DFT results

Q: What does SevenNet-l3i5 (machine-learned potential) give for the (110) surface plane of AuPt intermetallic (space group P4/mmm) (9.9 Å film)?
A: The surface energy is 1.25 J/m2.